interstitial O atom at the (011) twin interface of TiSi2 (C54), most stable interstitial site, one solute atom per 1.13 nm², with a the shortest axis and c the longest / DFT-r2SCAN (remark: not checked against measurements) / segregation energy from an interstitial site in bulk TiSi2 (negative if bound): -0.79 eV
interstitial N at the coincidence interface of C54 TiSi2(001) with Ta-terminated WC-type TaN(0001), most stable interstitial site, one solute atom per 1.38 nm², matched at 7:19 surface cells, rotated by 4.2°, TaN strained by -1.2% and -1.8%, with a the shortest axis and c the longest / DFT-r2SCAN (remark: not checked against measurements; an idealized interface, with no sites tried inside the TaN; the host has moments that may be an artifact) / segregation energy from an interstitial site in bulk TiSi2 (negative if bound): -2.27 eV
interstitial N at the metastable form of the coincidence interface of C54 TiSi2(001) with N-terminated TiN(111), most stable interstitial site, one solute atom per 1.38 nm², matched at 7:19 surface cells, rotated by 4.2°, TiN strained by -3.1% and -3.6%, with a the shortest axis and c the longest / DFT-r2SCAN (remark: not checked against measurements; an idealized interface, with no sites tried inside the TiN; the clean interface may be only metastable) / segregation energy from an interstitial site in bulk TiSi2 (negative if bound): -1.80 eV
interstitial O at the coincidence interface of C54 TiSi2(001) with Si-terminated 3C-SiC(111), one solute atom per 0.59 nm², matched at 3:7 surface cells, rotated by 10.7°, SiC strained by 1.6% and 1%, with a the shortest axis and c the longest / RPBE (remark: not checked against measurements; an idealized interface, with no sites tried inside the SiC) / segregation energy from an interstitial site in bulk TiSi2 (negative if bound) (most stable site): -2.28 eV